Calculated properties

BaAuSn (P6_3/mmc), (11-20) in-plane biaxial strain of +1.5%, no out-of-plane cell relaxation; HSE06 hybrid DFT; lowest q = 0 optical phonon frequency ν_opt (minus sign if imaginary): 29.82 cm^-1
Ba2AlNbO6 (Fm-3m); r2SCAN meta-GGA; mean atomic volume: 13 Å^3/atom
Ta5Au (Cmmm); PET-MAD-S 1.6 (machine-learned potential); lowest q = 0 optical phonon frequency ν_opt (minus sign if imaginary): 68.89 cm^-1
Cs2GeCl2Br2 (I4/mmm); DFT (PBEsol); calculated lowest direct band-gap energy E_dir: 1.452 eV
VB (Pnma), on the lattice of MnB; r2SCAN meta-GGA; mean nearest-neighbour (NN) spacing: 1.967 Å; mean distance d_avg of the 7 nearest atoms from the V site: 2.182 Å
CaMg5Bi4 (P-3m1); PBE0; calculated lowest direct band-gap energy E_dir: 1.191 eV
La6As2SbBi3 (C2/m), at 1.5 GPa; r2SCAN meta-GGA; DOS near E_F (about ±0.4 eV): 0.145 states/eV per atom
Sr2Y2O5 (C2/m); DFT (PBEsol); G_VRH: 52.57 GPa; aggregate Young's modulus Y (VRH): 137.1 GPa; Voigt-Reuss-Hill Poisson ratio ν_VRH: 0.304; longitudinal acoustic velocity (polycrystalline average): 6.057 km s⁻¹; S-wave velocity of the polycrystalline material: 3.216 km s⁻¹
AgMnO2 (C2/m), (100)-plane biaxial strain: +2%; mBEEF (remark: not the ground state); net magnetization: 1.0 μB per atom
La2SnTe (R-3m); r2SCAN meta-GGA; mean atomic volume: 36 Å^3/atom
matlockite-type PbFBr; r2SCAN+SOC; ΔH_f: -1.8 eV per atom
RuLiZn2 (Fm-3m); r2SCAN meta-GGA; electron-phonon coupling constant λ: 0.264; electron mean free path at 300 K: 10.06 nm
ordered FrK2I2Br0.5Cl0.5 (Cm); r2SCAN meta-GGA; avg. distance from Br to its 6 NNs: 3.588 Å; avg. distance from Cl to its 6 NNs: 3.346 Å
SrInAlTe2Se2 (Pnc2); r2SCAN+D3(BJ)-ATM; directionally averaged hole effective mass (harmonic mean): 0.785 m_0; ω_max(Γ) of the simulation cell: 361.6 cm^-1; SrInAlTe4–SrInAlSe4 mixing energy (P4/nbm endmembers as reference): 19.88 meV per atom
Sr4As (Pm-3m); DFT-LDA (remark: doubtful: the average over energy may be far from the value at the Fermi level itself, and can even change the other way); DOS near E_F (about ±0.2 eV): 1.108 states/eV per atom
TaRuAgNi (Pmmm); HISS; DOS near E_F (about ±0.2 eV): 0.162 states/eV per atom; average electron speed at the Fermi level: 4.360 10⁵ m/s